According to transition-state theory on optB88-vdW//r2SCAN+rVV10 (no better than guessing on published processes), the initial uptake of MoO2Cl2 after the inhibitor butyltrihydroxysilane (100 Pa; a layer with a one-molecule gap in each cell wherever it stays) on bare TiN(100) versus amorphous Al₂O₃ with 7.2 OH per nm² (precursor pressure at the surface 10 Pa) (remark: r2SCAN+rVV10 missed its lab check on sticking probabilities; first steps on ideal surfaces, not a film's selectivity; one patch of a glass that a learned potential made; the limits are for a further step that takes 1 s or no time; the slab has a lower form; this approach missed its lab check on selectivity; uptake on Al2O3 may be too high; uptake on TiN(100) is rough) has a lower limit of log10 of the uptake rate on TiN(100) over that on Al₂O₃ at 250 °C of -4.8, a lower limit of log10 of the uptake rate on TiN(100) over that on Al₂O₃ at 400 °C of -7.8, an upper bound on log10(r_TiN(100)/r_Al₂O₃) at 250 °C of -2.2 and an upper bound on log10(r_TiN(100)/r_Al₂O₃) at 400 °C of -2.6.